Calculated properties

With r2SCAN+rVV10, we obtain for C14H20N6O8S2Zn [P-1, no. 2] a magnitude of C_Q(S) of 36.0 MHz and a highest zero-field quadrupole resonance frequency of the S nuclei of 18.3 MHz.

Calculations on Zr3SbSe8 [R-3m] with r2SCAN+rVV10 yield a magnitude of C_Q(Sb) of 63.1 MHz and a highest zero-field quadrupole resonance frequency of the Sb nuclei of 18.9 MHz.

Calculations on NaB6C6N12H30I [R-3, no. 148] with r2SCAN+rVV10 yield a magnitude of C_Q(I) of 149 MHz and a highest zero-field quadrupole resonance frequency of the I nuclei of 44.7 MHz.

Calculations on TaRh3Al2 [P4/mmm] with r²SCAN yield a magnitude of C_Q(Al) of 0.447 MHz and a highest zero-field quadrupole resonance frequency of the Al nuclei of 0.134 MHz.

With r²SCAN, we obtain for HfCoRhPt [Pmmm] a magnitude of C_Q(Co) of 36.7 MHz, a highest zero-field quadrupole resonance frequency of the Co nuclei of 7.80 MHz, an electric field gradient (EFG) V_zz at rhodium nuclei of -6.16 ×10²¹ V/m² and a (V_xx − V_yy)/V_zz at the Rh site of 0.82.

With r²SCAN, we obtain for Na2IrCuH6 (sodium iridium copper hydride) [P-3m1, no. 164] a magnitude of C_Q(Cu) of 57.2 MHz, a highest zero-field quadrupole resonance frequency of the Cu nuclei of 28.6 MHz, an electric field gradient (EFG) V_zz at hydrogen nuclei of 1.08 ×10²¹ V/m², a (V_xx − V_yy)/V_zz at the H site of 0.11, a magnitude of C_Q(H) of 0.075 MHz and a highest zero-field quadrupole resonance frequency of the H nuclei of 0.058 MHz.

Calculations on Ti5CoSb2 [I4/mcm] with r²SCAN yield a magnitude of C_Q(Sb) of 184 MHz and a highest zero-field quadrupole resonance frequency of the Sb nuclei of 50.1 MHz.

With r2SCAN+U+rVV10, we obtain for Rb2GaTiBr6 (rubidium gallium titanium bromide) [P21/c, no. 14] a magnitude of C_Q(Ga) of 1.25 MHz, a highest zero-field quadrupole resonance frequency of the Ga nuclei of 0.645 MHz, an electric field gradient (EFG) V_zz at titanium nuclei of 8.35 ×10²¹ V/m², a (V_xx − V_yy)/V_zz at the Ti site of 0.17, a magnitude of C_Q(Ti) of 49.9 MHz and a highest zero-field quadrupole resonance frequency of the Ti nuclei of 10.7 MHz.

Calculations on BaGa3Al4 intermetallic [P4/mmm, no. 123] with r²SCAN yield a magnitude of C_Q(Al) of 6.16 MHz and a highest zero-field quadrupole resonance frequency of the Al nuclei of 1.82 MHz.

Calculations on CaCuSi4O10 (Egyptian blue) [P4/ncc, no. 130] with r2SCAN+U yield a magnitude of C_Q(Cu) of 44.0 MHz, a highest zero-field quadrupole resonance frequency of the Cu nuclei of 22.0 MHz, an electric field gradient (EFG) V_zz at silicon nuclei of -3.08 ×10²¹ V/m² and a (V_xx − V_yy)/V_zz at the Si site of 0.32.

With r²SCAN, we obtain for SrCuSn6 intermetallic [P4/mmm, no. 123] a magnitude of C_Q(Cu) of 1.11 MHz and a highest zero-field quadrupole resonance frequency of the Cu nuclei of 0.554 MHz.

With r²SCAN, we obtain for Ba2Pt8As (barium platinum arsenide) [Amm2, no. 38] a magnitude of C_Q(As) of 29.7 MHz and a highest zero-field quadrupole resonance frequency of the As nuclei of 15.0 MHz.

With r2SCAN+U+rVV10, we obtain for NaAgMoBr6 (sodium silver molybdenum bromide) [P-31c, no. 163] a magnitude of C_Q(Br) of 209 MHz and a highest zero-field quadrupole resonance frequency of the Br nuclei of 106 MHz.

With r²SCAN, we obtain for SrCuAlGe2 (strontium copper aluminum germanide) [I-4m2, no. 119] a magnitude of C_Q(Cu) of 7.98 MHz, a highest zero-field quadrupole resonance frequency of the Cu nuclei of 3.99 MHz, an electric field gradient (EFG) V_zz at aluminum nuclei of -0.99 ×10²¹ V/m², a (V_xx − V_yy)/V_zz at the Al site of 0.00, a magnitude of C_Q(Al) of 3.50 MHz and a highest zero-field quadrupole resonance frequency of the Al nuclei of 1.05 MHz.

Calculations on LaZn2Al2 intermetallic [I4/mmm, no. 139] with r²SCAN yield a magnitude of C_Q(Zn) of 0.320 MHz, a highest zero-field quadrupole resonance frequency of the Zn nuclei of 0.096 MHz, an electric field gradient (EFG) V_zz at aluminum nuclei of -1.93 ×10²¹ V/m², a (V_xx − V_yy)/V_zz at the Al site of 0.00, a magnitude of C_Q(Al) of 6.83 MHz and a highest zero-field quadrupole resonance frequency of the Al nuclei of 2.05 MHz.

Calculations on Zr3NiIr2In2Al [Amm2] with r²SCAN yield a magnitude of C_Q(In) of 148 MHz, a highest zero-field quadrupole resonance frequency of the In nuclei of 24.1 MHz, an electric field gradient (EFG) V_zz at aluminum nuclei of 0.74 ×10²¹ V/m², a (V_xx − V_yy)/V_zz at the Al site of 0.05, a magnitude of C_Q(Al) of 2.62 MHz and a highest zero-field quadrupole resonance frequency of the Al nuclei of 0.785 MHz.